As<sub>2</sub>Na<sub>6</sub>Pt (R-3m) was studied in r2SCAN+SOC, where its magnitude of the valence-band spin splitting equals 0.00 meV, its coefficient α of the SOC-induced valence-band spin splitting equals 0.00 eV Å, its conduction-band spin splitting equals 0.00 meV and its spin-splitting parameter α of the conduction band equals 0.00 eV Å.

AlRhCl6 (#5) was studied in r2SCAN+SOC, where its magnitude of the valence-band spin splitting equals 5 meV, its coefficient α of the SOC-induced valence-band spin splitting equals 0.08 eV Å and its conduction-band spin splitting equals 4 meV.

N<sub>2</sub>SiYb (P2<sub>1</sub>/c) was studied in r2SCAN+SOC, where its magnitude of the valence-band spin splitting equals 0.00 meV, its coefficient α of the SOC-induced valence-band spin splitting equals 0.00 eV Å, its conduction-band spin splitting equals 0.00 meV and its spin-splitting parameter α of the conduction band equals 0.00 eV Å.

La2ZnO4 (C2/m) was studied in r2SCAN+SOC, where its magnitude of the valence-band spin splitting equals 0.00 meV, its coefficient α of the SOC-induced valence-band spin splitting equals 0.00 eV Å, its conduction-band spin splitting equals 0.00 meV and its spin-splitting parameter α of the conduction band equals 0.00 eV Å.

Within r2SCAN+SOC, MoSe<sub>4</sub>Te<sub>2</sub>W<sub>2</sub> (P3m1) is found to have a magnitude of the valence-band spin splitting of 430 meV and a conduction-band spin splitting of 19 meV.

Within r2SCAN+SOC, Ag<sub>4</sub>K<sub>2</sub>S<sub>3</sub> (C2/m) is found to have a magnitude of the valence-band spin splitting of 0.00 meV, a coefficient α of the SOC-induced valence-band spin splitting of 0.00 eV Å, a conduction-band spin splitting of 0.00 meV and a spin-splitting parameter α of the conduction band of 0.00 eV Å.

As<sub>6</sub>Sn<sub>2</sub>Sr<sub>5</sub> (Pbam) was studied in r2SCAN+SOC, where its magnitude of the valence-band spin splitting equals 0.00 meV, its coefficient α of the SOC-induced valence-band spin splitting equals 0.00 eV Å, its conduction-band spin splitting equals 0.00 meV and its spin-splitting parameter α of the conduction band equals 0.00 eV Å.

Within r2SCAN+SOC, B<sub>6</sub>In<sub>4</sub>O<sub>15</sub> (R3) is found to have a magnitude of the valence-band spin splitting of 3 meV and a conduction-band spin splitting of 0.00 meV.

Within r2SCAN+SOC, AcAgOS (P4/nmm) is found to have a magnitude of the valence-band spin splitting of 0.00 meV, a coefficient α of the SOC-induced valence-band spin splitting of 0.00 eV Å, a conduction-band spin splitting of 0.00 meV and a spin-splitting parameter α of the conduction band of 0.00 eV Å.

Fr<sub>2</sub>I<sub>3</sub>K (P-3m1) was studied in r2SCAN+SOC, where its magnitude of the valence-band spin splitting equals 0.00 meV, its coefficient α of the SOC-induced valence-band spin splitting equals 0.00 eV Å, its conduction-band spin splitting equals 0.00 meV and its spin-splitting parameter α of the conduction band equals 0.00 eV Å.

Within r2SCAN+SOC, Cs2SbHCl6 (Cm) is found to have a magnitude of the valence-band spin splitting of 8 meV, a conduction-band spin splitting of 11 meV and a spin-splitting parameter α of the conduction band of 0.14 eV Å.

Within r2SCAN+SOC, BiClI<sub>2</sub> (C2/m) is found to have a magnitude of the valence-band spin splitting of 0.00 meV, a coefficient α of the SOC-induced valence-band spin splitting of 0.00 eV Å, a conduction-band spin splitting of 0.00 meV and a spin-splitting parameter α of the conduction band of 0.00 eV Å.

Within r2SCAN+SOC, BiAlS3 (P21/c) is found to have a magnitude of the valence-band spin splitting of 0.00 meV, a coefficient α of the SOC-induced valence-band spin splitting of 0.00 eV Å, a conduction-band spin splitting of 0.00 meV and a spin-splitting parameter α of the conduction band of 0.00 eV Å.

Al<sub>3</sub>GaN<sub>4</sub> (Pm) was studied in r2SCAN+SOC, where its magnitude of the valence-band spin splitting equals 8 meV, its coefficient α of the SOC-induced valence-band spin splitting equals 0.24 eV Å and its conduction-band spin splitting equals 0.00 meV.

bertrandite Be<sub>4</sub>H<sub>2</sub>O<sub>9</sub>Si<sub>2</sub> was studied in r2SCAN+SOC, where its magnitude of the valence-band spin splitting equals 1 meV and its conduction-band spin splitting equals 0.00 meV.

BiS<sub>6</sub>Sc<sub>2</sub>Tl<sub>3</sub> (C2/m) was studied in r2SCAN+SOC, where its magnitude of the valence-band spin splitting equals 0.00 meV, its coefficient α of the SOC-induced valence-band spin splitting equals 0.00 eV Å, its conduction-band spin splitting equals 0.00 meV and its spin-splitting parameter α of the conduction band equals 0.00 eV Å.